Calculated properties

compound & symmetry & method & result \\
\hline
Bi$_3$Te$_6$Y & R3m & r2SCAN+rVV10 & mean free path above which phonons carry half of the heat at 300 K (Boltzmann transport, r²SCAN) 22.8 nm; average LTC at 300 K excluding isotope scattering, from r2SCAN Boltzmann transport calculations 1.45 W/(m·K); four-phonon scattering rate of heat-carrying phonons normalized to their total rate at 300 K (Boltzmann equation, r2SCAN functional) 7.5 % \\
InAsTe3 & P21/m & r2SCAN+rVV10 & mean free path above which phonons carry half of the heat at 300 K (Boltzmann transport, r²SCAN) 21.2 nm; four-phonon scattering rate of heat-carrying phonons normalized to their total rate at 300 K (Boltzmann equation, r2SCAN functional) 6.5 % \\
Ba3Co2O9 & R-3c & r2SCAN meta-GGA & mean free path above which phonons carry half of the heat at 300 K (Boltzmann transport, r²SCAN) 21.9 nm; four-phonon scattering rate of heat-carrying phonons normalized to their total rate at 300 K (Boltzmann equation, r2SCAN functional) 6.9 % \\
IrO$_{12}$Y$_6$ & R$\bar{3}$ & r2SCAN meta-GGA & mean free path above which phonons carry half of the heat at 300 K (Boltzmann transport, r²SCAN) 45.8 nm; four-phonon scattering rate of heat-carrying phonons normalized to their total rate at 300 K (Boltzmann equation, r2SCAN functional) 7.3 % \\
CrSe$_4$TiV & Cm & r2SCAN meta-GGA & mean free path above which phonons carry half of the heat at 300 K (Boltzmann transport, r²SCAN) 36.5 nm; four-phonon scattering rate of heat-carrying phonons normalized to their total rate at 300 K (Boltzmann equation, r2SCAN functional) 3.9 % \\
LaSiH & Cmcm & r2SCAN meta-GGA & mean free path above which phonons carry half of the heat at 300 K (Boltzmann transport, r²SCAN) 79.8 nm; four-phonon scattering rate of heat-carrying phonons normalized to their total rate at 300 K (Boltzmann equation, r2SCAN functional) 5.2 % \\
Er$_2$GaSe & Cmcm & r2SCAN+rVV10 & mean free path above which phonons carry half of the heat at 300 K (Boltzmann transport, r²SCAN) 84.5 nm; four-phonon scattering rate of heat-carrying phonons normalized to their total rate at 300 K (Boltzmann equation, r2SCAN functional) 6.0 %; increase in lattice thermal conductivity on isotopic purification at 300 K (dispersion-corrected r2SCAN) 1.3 % \\
Ge$_2$Se$_3$ & R$\bar{3}$m & r2SCAN+rVV10 & mean free path above which phonons carry half of the heat at 300 K (Boltzmann transport, r²SCAN) 9.5 nm; four-phonon scattering rate of heat-carrying phonons normalized to their total rate at 300 K (Boltzmann equation, r2SCAN functional) 6.2 % \\